Computed values

According to r2SCAN+rVV10, a C atom (in C4H13MoN2O; bonded to 3 H and N; one of 4 alike) of the adsorbed product of the step O-Mo(NMe2)3* + H2O → O-Mo(NMe2)2(OH)* + HNMe2 (earlier: Mo(NMe2)4 binds at O-H and loses NMe2 as HNMe2) on α-cristobalite SiO2(101) with 4.9 single silanols per nm² (coverage 0.61 per nm²) (remark: not fully relaxed in its magnetic state; the product may have lower forms) has a length of the shortest carbon–hydrogen bond of 1.09 Å, a longest C–H bond length of 1.10 Å, a d(C–N) of 1.46 Å and a perpendicular height above the outermost heavy atom of the adsorbate-free substrate of 2.7 Å.